First-principles data

kotulskite (PdTe) in P63/mmc, Ag substituting for Pd, 1 in 16 by r²SCAN+rVV10 -> electronic DOS in a window of about ±0.4 eV centered on the Fermi energy 0.498 states/eV per atom
HfTa4C5 (hafnium tantalum carbide) in No. 12, substitutional phosphorus on the carbon site (P_C) (next to 6 Ta), site fraction 1/15 by r²SCAN+rVV10 (remark: doubtful: it includes the strain energy of another functional's geometry) -> ΔE_sub 1.84 eV
pyrite-type NiS2(001) slab in No. 205, thickness t = 8.3 Å by LDA -> work function φ 5.16 eV
ordered Mg0.5Cd0.5S in No. 156 by LAK -> mean atomic volume 24.6 Å³/atom
wurtzite SiC, substitutional nitrogen on the carbon site (N_C), site fraction 1/18 by PET-OMat-S (machine-learned potential) -> ΔE_sub -1.10 eV
ordered Ga0.5Al0.5N(11-20) slab in No. 156, thickness t = 4.7 Å by PET-OMat-S (machine-learned potential) -> surface energy γ 2.01 J/m^2
BaSr3Ag8As8 in I4/mmm by PET-OMAD-S (machine-learned potential) -> frequency of the highest optical mode at Γ in the computed cell 195.1 cm^-1, alloy formation enthalpy from the I4/mmm parent compounds BaAg2As2 and SrAg2As2 2.168 meV/atom
bcc W, substitutional nickel (Ni_W), site fraction 1/32 by SevenNet-l3i5 (machine-learned potential) -> ΔE_sub 0.78 eV
GeSiN2O in No. 8 by PBEsol+D3(BJ) -> mean atomic volume 12.4 Å³/atom
MoSeTe in No. 164, ultrathin sheet, 3 monolayers by HSE06@PBE (remark: doubtful) -> ionization energy 4.98 eV
Co-Ni-Cu compound Co2NiCu in No. 139 by WC -> electronic DOS in a window of about ±0.2 eV centered on the Fermi energy 1.156 states/eV per atom, Fermi velocity averaged over the Fermi surface 2.660 10⁵ m/s, DOS spin polarization near E_F -71.58 %, maximum local spin moment 1.663 μ_B
galena (PbS), (001) face, thickness t = 5.9 Å by LDA -> ionization energy 4.58 eV [expt.: PbS (Fm-3m): ionisation energy = 5 eV (photoemission threshold)]
ordered AlSe0.5S0.5 in No. 187 by PBE+D3(BJ) -> length of lattice vector a 3.639 angstrom, c-axis length 15.98 angstrom
Na4ZrCO6(100) slab in No. 5, thickness t = 4.7 Å by PBE0@PBE -> calculated minimum direct band gap 4.894 eV
HgTe (mercury telluride) in No. 216, (110) face, thickness t = 11.8 Å by HSE06 -> ionization energy 5.36 eV [expt.: HgTe (F-43m): ionisation energy = 5.5 eV (photoelectric threshold)]
bcc Ta(110) slab, thickness t = 16.4 Å by PW91 -> work function φ 4.76 eV [expt.: work function = 4.8 eV (bcc, single crystal, (110) face, thermionic emission)]